DFT results

We ran r2SCAN on Cu on Pt's site at the coherent twin boundary on (111) in Pt [Fm-3m] and found that its Bader charge of Cu (on the site nearest the fault plane) is 0.48 e, its distance from Cu to its nearest atom (on the site nearest the fault plane) is 2.752 Å, its Bader charge of Cu (far from the fault) is 0.48 e, its distance from Cu to its nearest atom (far from the fault) is 2.74 Å and its relaxation volume (far from the fault) is -3.3 Å³.

When an additional copper atom in the amorphous Hf2Si2O5N2 matrix (charge state q = +1, arithmetic mean over cells) is calculated with r2SCAN (remark: a learned potential made the glass), the Bader charge of Cu (at the start of migration) is 0.60 e, the net spin moment (at the start of migration) is 0 μB, the distance from Cu to its nearest atom (at the start of migration) is 1.90 Å and the strain energy of the glass (at the start of migration) is 0.71 eV.

We ran r2SCAN on Cu migration by the interstitial mechanism in Nb2N [P-31m] and found that its Bader charge of Cu (in the lowest state) is -0.84 e, its magnetic moment of Cu (in the lowest state) is 0.0 μB, its relaxation volume (in the lowest state) is 10.9 Å³, its shortest Cu-Nb distance (in the lowest state) is 2.36 Å and its shortest Cu-N distance (in the lowest state) is 2.57 Å.

We ran r²SCAN on r²SCAN+rVV10 geometries on a surface Cu atom (bonded to 9 Cu, and to O of the adsorbate; 0.1 Å above the adsorbate-free surface's top heavy atom) beside intact adsorbed MeSO3H on clean Cu(111) surface (adsorption density 1.14 nm⁻²) and found that its Bader charge of Cu (ground state) is 0.17 e and its Bader charge of Cu (with the core hole, counting its charge) is 0.67 e.